First-principles data

AsS2 in C2/m, No. 12
functional: HSE06+D3(BJ)
calculated E_g (direct): 1.931 eV